* CaLa3P4 [Pm-3m]: r2SCAN+rVV10 mean atomic volume 27.1 A^3/atom
* SrMn₂S₄ [Fdd2, No. 43]: r2SCAN mean atomic volume 22.0 A^3/atom
* Sr3ScTi2O9 [P-3m1]: r2SCAN mean atomic volume 12.5 A^3/atom
* NaAgPuBr₅ [C2/c, No. 15]: r2SCAN+U mean atomic volume 34.1 A^3/atom